{"formula": "SiC (silicon carbide)", "sg": "P3m1", "case": "neutral vacancy on the Si sublattice (site 1 of 3), 24-atom cell", "xc": "r2SCANh", "computed occupied-unoccupied gap [eV]": 0.796}
{"formula": "L12 Fe3Ni (111) surface", "sg": "Pm-3m", "case": "6.2 Å film", "xc": "PBE", "total magnetic moment per atom [μB/atom]": 2.18}
{"formula": "ScZnAlO4 (11-20) surface", "sg": "R3m", "case": "6.5 Å film", "xc": "LDA", "computed band gap [eV]": 2.66}
{"formula": "FeCo4 (001) surface", "sg": "Immm", "case": "18.9 Å film", "xc": "vdW-DF-cx", "remark": "doubtful: it includes the strain energy of another functional's geometry", "surface energy [J/m^2]": 3.22}
{"formula": "BaPbNb2O6", "sg": "Fm-3m", "case": "neutral Ba self-interstitial, 30-atom cell", "xc": "r2SCAN", "DOS near EF (about ±0.4 eV) [states/eV per atom]": 0.329}
{"formula": "ScRh3B", "sg": "Pm-3m", "case": "neutral vacancy on the Sc sublattice, 40-atom cell", "xc": "rSCAN", "DOS near EF (about ±0.4 eV) [states/eV per atom]": 0.636}
{"formula": "KRb2AgCr2O8", "sg": "P-3m1", "xc": "vdW-DF-cx", "remark": "doubtful", "effective mass of electrons [m0]": 5.09}
{"formula": "alpha-lead(II) oxide", "sg": "P4/nmm", "case": "freestanding sheet, 1 layer", "xc": "LDA", "electron affinity χ [eV]": 2.16}
{"formula": "PtAu (11-20) surface", "sg": "P-6m2", "case": "7.0 Å film", "xc": "r2SCAN", "work function φ [eV]": 5.07}
{"formula": "Ru2ZnGe", "sg": "P4/mmm", "xc": "r2SCAN", "DOS near EF (about ±0.4 eV) [states/eV per atom]": 0.815}
{"formula": "2H-niobium diselenide", "sg": "P6_3/mmc", "case": "freestanding sheet, 1 layer", "xc": "rev-vdW-DF2", "DOS near EF (about ±0.2 eV) [states/eV per atom]": 0.934}
{"formula": "La3YO6", "sg": "P3m1", "xc": "PBE", "computed largest Eg near the Fermi energy [eV]": 3.911, "computed occupied-unoccupied gap [eV]": 3.911}
{"formula": "WMoTe4", "sg": "Cm", "case": "freestanding sheet, 1 layer", "xc": "HSE06", "electron affinity χ [eV]": 3.62}
{"formula": "wurtzite InN", "sg": "P63mc", "case": "(11-20) surface, 5.4 Å film", "xc": "PBEsol+D3", "electron affinity χ [eV]": 4.76, "experiment": "InN (P63mc): electron affinity 5.8 eV (approximate value)"}
{"formula": "Cd2SbPS6", "sg": "Cm", "xc": "PBE+D3(BJ)", "volume per atom [Å^3/atom]": 22.8}
{"formula": "Ge3Si3N8", "sg": "Pm", "case": "Sn atom occupying a Si lattice site (site 2 of 3), 1 in 6", "xc": "PBEsol", "computed largest Eg near the Fermi energy [eV]": 2.752, "computed occupied-unoccupied gap [eV]": 2.752}